Simulation summary

At the HSE level, La2RuCuC (P4/mmm) shows a lowest optical phonon at the zone centre (negative if imaginary) of 26.97 cm⁻¹. According to r²SCAN, V2Nb2CN (P3m1) has a lowest optical phonon at the zone centre (negative if imaginary) of 81.20 cm⁻¹. According to PET-MAD-S 1.6 (machine-learned potential), the titanium molybdenum zirconium nitride Ti2MoZr6N3 (C2/m) (-3% uniaxial strain along [010]) has a lowest optical phonon at the zone centre (negative if imaginary) of 83.63 cm⁻¹. At the r²SCAN level, the cadmium mercury zinc telluride CdHg3Zn2Te6 (P3m1) shows a lowest optical phonon at the zone centre (negative if imaginary) of 15.60 cm⁻¹, a mean lattice thermal conductivity at 300 K of 1.115 W/(m K), a lattice thermal conductivity across the c axis at 300 K of 1.302 W/(m K) and a mean lattice thermal conductivity at 300 K with a single isotope of each element of 1.122 W/(m K). According to optPBE-vdW, C2HgN2S2 (C2/m) (at 0.5 GPa) has a lowest optical phonon at the zone centre (negative if imaginary) of 33.97 cm⁻¹. At the GGA-PBEsol level, chalcopyrite zinc tin nitride shows a lowest optical phonon at the zone centre (negative if imaginary) of 136.8 cm⁻¹. At the PET-MAD-S 1.6 (machine-learned potential) level, Ba4Se3Te (Pmmm) shows a lowest optical phonon at the zone centre (negative if imaginary) of 49.49 cm⁻¹. At the PET-OMat-S (machine-learned potential) level, silicon carbide (C2/m) (-3.6% uniaxial strain along [100], other dimensions held) shows a lowest optical phonon at the zone centre (negative if imaginary) of 206.9 cm⁻¹. According to GGA-PBEsol, Li2GeSe3 (Imm2) (-1% biaxial strain in the (001) plane) has a lowest optical phonon at the zone centre (negative if imaginary) of 36.08 cm⁻¹. According to r²SCAN, Cu2GeO2 (C2/c) has a lowest optical phonon at the zone centre (negative if imaginary) of 21.09 cm⁻¹. At the r²SCAN level, CdBePH (P3m1) shows a lowest optical phonon at the zone centre (negative if imaginary) of 73.76 cm⁻¹. At the MACE-MPA-0 (machine-learned potential) level, intermetallic Sc2MnNi2Sn (P-3m1) (on the lattice of Sc2MnRu2Sn) shows a lowest optical phonon at the zone centre (negative if imaginary) of 85.28 cm⁻¹.